| formula | case | method | remark | Bader charge of As (ground state) [e] | change in the Bader charge of As (from the perfect crystal) [e] |
|---|---|---|---|---|---|
| cubic gallium arsenide | P_Ga, charge 0, atom: As with 3 Ga at 2.42 Å, 2.2 Å from the defect | r2SCAN | metastable, as the same atoms form a lower defect | -0.60 | 0.07 |